Calculated properties

compound, symmetry, case, functional, remark, result
Cs2GeI2Cl4, I4/mmm, "wavelength: 193, thickness: 2000, diameter: 50, bias: 3, gap: HSE06, bands: semilocal, electron mobility: 30", AMSET (on r2SCAN's bands), with an input set by hand, μ_p in the photodiode 3.1 cm²/Vs
Ca2CdSb2, Pnma, "wavelength: 430, thickness: 400, diameter: 20, bias: 0.8, gap: HSE06, bands: semilocal, shift: 0.38", "HSE06, with r2SCAN's spin-orbit correction and a shift set by hand", with an input set by hand, theoretical photodiode E_g 0.83 eV